| formula | symmetry | case | theory | remark | intragrain lattice thermal conductivity along a for a grain size of 100 nm [W/mK] | single-grain lattice thermal conductivity κl (b axis, 100 nm grain) [W/mK] | intragrain lattice thermal conductivity along c for a grain size of 100 nm [W/mK] |
|---|---|---|---|---|---|---|---|
| Mo2Te3Se | P-6m2 | at 300 K | r2SCAN+rVV10 | - | 14 | 14 | 0.36 |
| SrZnSbF | P4/nmm | at 300 K | r2SCAN meta-GGA | These force constants put the top of the spectrum at 290 cm⁻¹, where frozen waves give 316, so the fit is doubtful | 2.4 | 2.4 | 0.92 |
| Mg2ScCr3Se8 | R-3m | at 300 K | r2SCAN meta-GGA | - | 4.2 | 4.2 | 4.5 |
| double perovskite Sr2GdNbO6 | - | at 300 K | r2SCAN meta-GGA | - | 2.0 | 2.0 | 1.9 |
| CdCl2-type nickel dioxide | - | at 600 K | r2SCAN+U+rVV10 | - | 98 | 98 | 1.5 |
| magnesium selenide | P63/m | at 300 K | r2SCAN+rVV10 | - | 1.5 | 1.5 | 4.7 |
| PbBAsO5 | P31 | at 300 K | r2SCAN meta-GGA | - | 0.61 | 0.61 | 2.1 |
| AgCd2AlSe4 | I-42m | at 300 K | r2SCAN+rVV10 | - | 0.98 | 0.98 | 0.90 |